Computed values

Task: estimate the r2SCAN result for Ca2Cu2Si3 in Cmcm.
Answer: reflectance (450 nm) 48 %, reflectance (550 nm) 41 %, reflectance (633 nm) 37 % and reflectance (650 nm) 37 %